{"compound": "interstitial carbon near the 4H-SiC(1-100)/SiO2 interface", "system": "1.0 Å from interface 2 in the amorphous SiO2 layer, with 1 C and 3 Si nearest neighbors at charge +2 versus 1 C and 2 Si at charge -2", "method": "HSE06", "remark": "one site in one model; a metastable level; its depth differs with its charge; this method missed its lab check", "thermodynamic charge-state transition energy (+2/+1) measured from the valence band top of 4H-SiC [eV]": 0.41, "+2/+1 ionization level below the CBM of 4H-SiC [eV]": 2.72, "+2/+1 CTL referenced to the VBM of amorphous SiO2 [eV]": 2.88, "(+2/+1) charge transition level below the CBM of amorphous SiO2 [eV]": 4.59}